DFT results

| Compound | Space group | Theory | Calculated minimum vertical gap between the valence and conduction bands [eV] |
|---|---|---|---|
| Bi<sub>2</sub>MgTiO<sub>6</sub> | P2<sub>1</sub>/c, No. 14 | DFT-HSE06 | 3.59 |